Ta$_3$CoW$_2$Mo$_3$ [R3]; MACE-MPA-0 (machine-learned potential); formation enthalpy 0.0 eV atom⁻¹